We ran MS0 on a substitutional Hg impurity at the Al site (site 4 of 6) in GaAl6P6Sb (#8) (1-in-18 replacement) (remark: doubtful: it includes the strain energy of another functional's geometry) and found that its substitution energy is 1.00 eV.
We ran MACE-MPA-0 (machine-learned potential) on a substitutional W impurity at the Zn site in chalcopyrite ZnGeAs2 (1-in-8 replacement) and found that its substitution energy is 2.73 eV.
We ran rev-vdW-DF2 on In2Sb4Te9 (#8) and found that its volume per atom is 32.3 Å³/atom.
We ran r2SCAN+SOC on a substitutional La impurity at the Sc site in Sc2TiRh5B2 (#127) (1-in-8 replacement) (remark: doubtful: it includes the strain energy of another functional's geometry) and found that its substitution energy is 1.98 eV.
When the (110) surface of Y3AgZn2 (P4/mmm) (10.0 Å film) is calculated with PET-OMAD-S (machine-learned potential), the specific surface energy is 0.99 J/m2.
When a (110) slab of AuCuF6 (#14) (8.6-Å-thick slab) is calculated with r2SCAN, the electron work function is 7.83 eV.
We ran r2SCAN+SOC on a (100) slab of Pd2Au2Bi (#127) (14.5-Å-thick slab) and found that its calculated energy band gap is 0.00 eV.
We ran SCAN+rVV10 on a (100) slab of tetragonal Heusler Rh2CoSb (7.9-Å-thick slab) (remark: doubtful: it includes the strain energy of another functional's geometry) and found that its specific surface energy is 1.91 J/m2.